r2SCAN predicts that the (310) surface of Mg2Rh5GeB2 [P4/mbm] has an E_surf of 2.06 J/m^2.